Simulation summary

r²SCAN run on amorphous phase of In-Ga-Zn-O with 2:1:3 cation stoichiometry, O atom (bonded to 1 In, 1 Ga and 1 Zn at 1.83 to 2.14 Å), melt-quench model no. 4, without defects (remark: such values missed their lab check; a learned potential made the glass; the sign means little, as η is near 1) finished: nuclear quadrupole coupling constant C_Q of ¹⁷O = 3.97 MHz, asymmetry parameter η of the electric field gradient tensor = 0.96